Calculated properties

compound  symmetry  system  functional  lattice thermal conductivity along the c axis at room temperature (BTE, r2SCAN) [W/m-K]  experiment
orthorhombic BaMgTe2  Pnma, no. 62  temperature: 300  r²SCAN+rVV10  1.22  -
orthorhombic ordered MoTe0.5Se1.5  Pbcm, no. 57  temperature: 300  r²SCAN+rVV10  29.61  -
monoclinic Cu2CdSnTeS3  Cm, no. 8  temperature: 300  r2SCAN  4.23  -
kawazulite (Bi2Te2Se)  -  temperature: 300  r²SCAN+rVV10  0.71  thermal conductivity = 0.013 W/(cm K) (300 K, lattice part, n-type)
triclinic Cu2ZnSiTe2Se2  P1, no. 1  temperature: 300  r2SCAN  5.36  -
La3ScO6  Ia-3  temperature: 300, grain: 20  r2SCAN  2.62  -
rhombohedral CdBr  R-3m, no. 166  temperature: 300  r²SCAN+rVV10  0.65  -
triclinic Cu2ZnSiTeSe3  P1, no. 1  temperature: 300  r²SCAN+rVV10  5.13  -
orthorhombic BaZn2O3  Pna21, no. 33  temperature: 300  r2SCAN  2.55  -
tetragonal CuHg2AlTe4  I-4, no. 82  temperature: 300, grain: 20  r2SCAN  1.24  -
Mg2CdSe3  Cmc21  temperature: 300  r2SCAN  6.68  -
monoclinic Cd3Te2S  Cc, no. 9  temperature: 300  r2SCAN  3.87  -
rhombohedral Lu6MoO12  -  temperature: 300  r2SCAN  3.52  -
monoclinic ordered MgSnAs1.5P0.5  C2, no. 5  temperature: 300  r2SCAN  11.86  -
Sn2SeS  P21/m  temperature: 300  r²SCAN+rVV10  0.89  -
tetragonal ordered Cd0.2Zn0.8Te  I-4, no. 82  temperature: 300  r²SCAN+rVV10  7.72  -
tetragonal CuMgInTe3  I-42d, no. 122  temperature: 300  r²SCAN+rVV10  4.92  -
orthorhombic AgMg2InSe4  Pmn21, no. 31  temperature: 300  r2SCAN  2.19  -
rhombohedral CdIn4P4S  R3m, no. 160  temperature: 300, grain: 20  r²SCAN+rVV10  15.76  -
orthorhombic Hf2TiO6  Pbcn, no. 60  temperature: 300  r2SCAN  4.48  -
trigonal PbTi2O6  P-31m, no. 162  temperature: 300  r2SCAN  6.55  -
tetragonal Ga4GeSb2Te  I-4, no. 82  temperature: 300  r2SCAN  11.89  -
triclinic Zr3SnO8  P1, no. 1  temperature: 300, grain: 20  r2SCAN  6.10  -
Ag2ZnIn2S5  C2221  temperature: 300  r2SCAN  1.10  -